First-principles data

Task: estimate the r²SCAN result for Li2SrCeF8 (#82).
Answer: distance to the next conduction band 0.04 eV, hole mass 21 m_e, hole density of states mass 31 m_e, effective density of valence states at 300 K 4.3e+21 per cm³ and distance to the next valence band 0.00 eV

Q: What does r²SCAN give for SrCeGe2O7 (#5)?
A: The distance to the next conduction band is 0.15 eV, the hole mass is 6.5 m_e, the hole density of states mass is 9.6 m_e, the effective density of valence states at 300 K is 7.5e+20 per cm³ and the distance to the next valence band is 0.03 eV.

Task: estimate the r²SCAN result for Cs2BaCeF8 (#119).
Answer: distance to the next conduction band 0.00 eV, hole mass 11 m_e, hole density of states mass 16 m_e, effective density of valence states at 300 K 1.6e+21 per cm³ and distance to the next valence band 0.00 eV

Task: estimate the r2SCAN+rVV10 result for C6H6N2O8U (Pc).
Answer: distance to the next conduction band 0.00 eV, hole mass 13 m_e, hole density of states mass 9.2 m_e, effective density of valence states at 300 K 7e+20 per cm³ and distance to the next valence band 0.00 eV

Task: estimate the r²SCAN result for Li2CaCeF8 (#82).
Answer: distance to the next conduction band 0.03 eV, hole mass 11 m_e, hole density of states mass 21 m_e, effective density of valence states at 300 K 2.4e+21 per cm³ and distance to the next valence band 0.00 eV

Q: What does r²SCAN give for BaCeO3 (#74)?
A: The distance to the next conduction band is 0.00 eV, the hole mass is 1.7 m_e, the hole density of states mass is 1.9 m_e, the effective density of valence states at 300 K is 6.7e+19 per cm³ and the distance to the next valence band is 0.00 eV.

Q: What does r²SCAN give for LiScF4 (#88)?
A: The distance to the next conduction band is 0.00 eV, the hole mass is 5.0 m_e, the hole density of states mass is 14 m_e, the effective density of valence states at 300 K is 1.4e+21 per cm³ and the distance to the next valence band is 0.00 eV.

Task: estimate the r²SCAN result for Sr2CePtO6 (C2/m).
Answer: distance to the next conduction band 0.10 eV, hole mass 2.6 m_e, hole density of states mass 5.9 m_e, effective density of valence states at 300 K 3.6e+20 per cm³ and distance to the next valence band 0.01 eV